DFT results

At the r2SCAN + T-matrix and Boltzmann transport level, interstitial manganese in 4H-silicon carbide (4H phase, defects with charge +1, ignoring phonon scattering by free carriers, mean over crystal directions) (remark: this method missed its lab check on dopants that give free carriers; the defect's scattering is probably a little low) shows a κL at 300 K with 1 × 10¹⁷ defects/cm³ of 428 W/mK, a 300 K lattice thermal conductivity at a defect density of 1E18 cm-3 of 422 W/mK, a lattice heat conductivity for 1 × 10¹⁹ defects per cubic centimeter at 300 K of 372 W/mK, a 300 K lattice thermal conductivity at a defect density of 1E20 cm-3 of 218 W/mK and a κph (T = 300 K, n_def = 1 × 10²¹ cm⁻³) of 86.8 W/mK.
At the HSE06 (partly with r2SCAN force constants) + T-matrix and Boltzmann transport level, an arsenic-on-aluminum substitution in wurtzite aluminum nitride (direction-averaged, at a neutral defect density of 1e20 cm^-3) (remark: the same calculation in r2SCAN missed its lab check) shows a κ_lat at 300 K with the defects modeled as pure mass disorder of 182 W/mK and a lattice thermal conductivity κL at 300 K including only the force-constant perturbation of the defect of 149 W/mK.
According to r2SCAN + T-matrix and Boltzmann transport, a germanium-on-indium substitution in ZnInGaO₄ (indium gallium zinc oxide) (R3m) (ordered approximant, net defect charge +1 e, 1×10²⁶ defects/m³, e-ph scattering omitted) (remark: this method missed its lab check on dopants that give free carriers; the defect's scattering is probably a little low; the real, disordered material conducts heat much less well) has an in-plane (⊥ c) lattice thermal conductivity at 300 K of 25.0 W/mK and a κL ∥ c at 300 K of 18.7 W/mK.
At the PBEsol (partly with r2SCAN force constants) + T-matrix and Boltzmann transport level, interstitial magnesium in diamond (carbon) (+2 charge state, excluding phonon scattering by free carriers) (remark: the same calculation in r2SCAN missed its lab check on dopants that give free carriers; from a small supercell, whose images affect the defect strongly) shows a κL at 300 K with 1 × 10¹⁷ defects/cm³ of 2290 W/mK, a 300 K lattice thermal conductivity at a defect density of 1E18 cm-3 of 2130 W/mK, a lattice heat conductivity for 1 × 10¹⁹ defects per cubic centimeter at 300 K of 1380 W/mK, a 300 K lattice thermal conductivity at a defect density of 1E20 cm-3 of 568 W/mK and a κph (T = 300 K, n_def = 1 × 10²¹ cm⁻³) of 215 W/mK.